{"formula": "orthorhombic TaV₅S₂", "sg": "Immm", "xc": "r2SCAN", "mean Bader effective charge QB of Ta [e]": -0.18, "mean Bader effective charge QB of V [e]": 0.62, "mean Bader effective charge QB of S [e]": -1.46}
{"formula": "Ta2Mn3Ni", "sg": "R-3m", "xc": "r2SCAN", "avg. Bader vol. (Ta) [Å3]": 16.1, "avg. Bader vol. (Mn) [Å3]": 12.6, "avg. Bader vol. (Ni) [Å3]": 13.7}
{"formula": "tetragonal SrEuVO₂Br₂", "sg": "I4mm", "xc": "r2SCAN+U", "depth of the other spin channel's band edge below the valence band maximum [eV]": 0.34, "opposite-spin CBM relative to the overall CBM [eV]": 0.24}
{"formula": "triclinic Zr₂ON₂", "sg": "P1", "xc": "r2SCAN", "m*_DOS (electrons) [m_0]": 0.75, "effective density of states in the conduction band at 300 K [cm⁻³]": 1.6e+19, "energy difference between the first and second conduction bands [eV]": 0.62, "hole effective mass mh* [m_0]": 1.8, "DOS effective mass m*_DOS (holes) [m_0]": 3.6, "VB effective density of states at 300 K [cm⁻³]": 1.7e+20}
{"formula": "monoclinic C₄H₆N₆O₅", "sg": "P2₁", "xc": "r2SCAN+rVV10", "me*[010] [m_0]": 21}
{"formula": "monoclinic FeHP₂O₇", "sg": "P2₁/c", "xc": "r2SCAN+U", "VB1–VB2 splitting in the spin channel of the VBM [eV]": 0.00}
{"formula": "orthorhombic CsNdHgTe₃", "sg": "Cmcm", "xc": "r2SCAN+rVV10", "a-axis hole effective mass [m_0]": 0.19, "hole effective mass along the c axis [m_0]": 1.2, "m*h,b [m_0]": 1.8}
{"formula": "tetragonal Fr₂NiF₄", "sg": "I4/mmm", "xc": "HSE06", "calculated direct band gap [eV]": 6.05, "calculated energy gap including spin-orbit interaction [eV]": 5.89}
{"formula": "CrAu6Zn2", "sg": "P-1", "xc": "r2SCAN", "electron occupation of the 3d subshell per chromium atom": 5.0, "normalized first moment of the occupied Cr 3d projected density of states about EF [eV]": -1.63, "electron occupation of the 5d subshell per gold atom": 9.8, "normalized first moment of the occupied Au 5d projected density of states about EF [eV]": -4.76, "electron occupation of the 3d subshell per zinc atom": 10, "normalized first moment of the occupied Zn 3d projected density of states about EF [eV]": -7.74}
{"formula": "monoclinic Nb₆VW₂", "sg": "C2/m", "xc": "r2SCAN", "real part of the dielectric function at 633 nm": -3.4, "imaginary part of the dielectric function at 633 nm": 24}
{"formula": "monoclinic BaAl₂TeO₆", "sg": "C2/c", "xc": "r2SCAN", "dNN(Al–O) [Å]": 1.74, "dNN(Te–O) [Å]": 1.90, "dNN(Ba–O) [Å]": 2.60}
{"formula": "tetragonal CaPd₃", "sg": "I4/mmm", "xc": "r2SCAN", "electron occupation of the 4d subshell per palladium atom": 9.5, "normalized first moment of the occupied Pd 4d projected density of states about EF [eV]": -2.17}